Computed values

| Formula | Case | Theory | Remark | log10(θ) at adsorption-desorption equilibrium for the intact molecule, 250 °C, reactions ignored |
|---|---|---|---|---|
| clean (0001) facet of Ru | H2O adsorbed on a full inhibitor layer of (diethylamino)trimethylsilane (bound by SiMe3(NEt2) → SiC7H18N* + ½ H2; 1.9 per nm²), in-plane cell area 1.57 nm², pressure of the gas 10 Pa | transition-state theory on optB88-vdW//r2SCAN+rVV10 | r2SCAN+rVV10 missed its lab check on layers' densities and losses; includes a rearrangement of the surface | -10.1 |